Computed values

triclinic BaAg2SiTeSe3 in P1 was studied in r²SCAN+rVV10 and r²SCAN (remark: signs depend on the cell's orientation), where its piezoelectric tensor component e21 equals 0.00 C/m2, its piezoelectric tensor component e22 equals 0.27 C/m2, its piezoelectric tensor component e23 equals 0.07 C/m2, its piezoelectric tensor component e24 equals -0.06 C/m2, its piezoelectric tensor component e25 equals 0.00 C/m2 and its piezoelectric tensor component e26 equals -0.15 C/m2.

NO3Br in P212121 was studied in r²SCAN+rVV10 and r²SCAN (remark: signs depend on the cell's orientation), where its piezoelectric tensor component e14 equals 0.00 C/m2, its piezoelectric tensor component e25 equals 0.01 C/m2 and its piezoelectric tensor component e36 equals -0.23 C/m2.

tetragonal Ga2SiS in I-42d was studied in r2SCAN meta-GGA (remark: signs depend on the cell's orientation), where its piezoelectric tensor component e14 equals 0.42 C/m2 and its piezoelectric tensor component e36 equals 0.36 C/m2.

Within r²SCAN+rVV10 and r²SCAN, In2Se5 in Cc (remark: signs depend on the cell's orientation) is found to have a piezoelectric tensor component e31 of -0.12 C/m2, a piezoelectric tensor component e32 of -0.10 C/m2, a piezoelectric tensor component e33 of 0.23 C/m2 and a piezoelectric tensor component e35 of -0.51 C/m2.